First-principles data

With r2SCAN, we obtain for tetragonal Pr6Fe13Ag in I4/mcm an energy of formation of 0.01 eV per atom. With HSE06, we obtain for tetragonal Zn3Ga2Cr12S24 in I-4m2 a calculated band gap of 1.73 eV.